formula  symmetry  system  theory  result
orthorhombic BiGaSr (010) surface  Pnma  9.7 Å film  r2SCAN meta-GGA  average nearest-neighbor distance 2.945 Å; film thickness t from the outermost nuclear positions 7.894 Å; smallest interatomic separation 2.670 Å
TaMoS3Se  Cm  sheet, 3 layers  r²SCAN+D3(BJ)  average nearest-neighbor distance 2.445 Å; geometric thickness (center to center of the outermost atoms) 15.52 Å; average interlayer distance d 6.136 Å
Y2IrSi2  -  (100) film, about 13 Å thick (on the ordered crystal's own axes), with La for the outermost Y  DFT (PBEsol)  average nearest-neighbor distance 2.648 Å; geometric thickness (center to center of the outermost atoms) 12.22 Å; substituent–host nearest-neighbor distance in the film 3.008 Å
trigonal BaO6Ru2 (11-20) surface  P-31m  5.3 Å film  r2SCAN meta-GGA  average nearest-neighbor distance 1.897 Å; film thickness t from the outermost nuclear positions 4.694 Å; smallest interatomic separation 1.723 Å
Mg3Sc4Rh  P4/mmm  (110) surface, 11.5 Å film  r2SCAN meta-GGA  average nearest-neighbor distance 2.952 Å; film thickness t from the outermost nuclear positions 9.279 Å; smallest interatomic separation 2.577 Å
RhCuSe4  P2/m  (100) surface, 19.2 Å film  r2SCAN meta-GGA  average nearest-neighbor distance 2.406 Å; film thickness t from the outermost nuclear positions 18.03 Å; smallest interatomic separation 2.360 Å
tetragonal Ca4Ga2N (110) surface  I41/amd  8.4 Å film  DFT (PBEsol)  average nearest-neighbor distance 2.394 Å; film thickness t from the outermost nuclear positions 7.495 Å; smallest interatomic separation 2.164 Å
tetragonal yttrium dicarbide (001) surface  I4/mmm  12.3 Å film  r2SCAN meta-GGA  average nearest-neighbor distance 1.658 Å; film thickness t from the outermost nuclear positions 10.53 Å; smallest interatomic separation 1.289 Å